Computed values

Bi2In2Se5 [P3m1, trigonal], temperature: 300, grain: 20 / r²SCAN+rVV10 / LTC in the direction of easiest heat flow at room temperature from the phonon Boltzmann equation at the r2SCAN level 4.48 W m-1 K-1 / isotope-pure κph at room temperature, averaged over directions (BTE, r2SCAN) 3.19 W m-1 K-1 / four-phonon scattering fraction for heat-carrying modes at room temperature from the Boltzmann transport equation with r2SCAN 10.7 % / Λ at κ_cum/κL = 0.5 (r2SCAN phonon BTE, 300 K) 39.1 nm / κ_lat along the a axis at room temperature from the phonon Boltzmann equation in r2SCAN 4.48 W m-1 K-1 / component of the lattice thermal conductivity tensor along b at room temperature (DFT-r2SCAN, BTE) 4.48 W m-1 K-1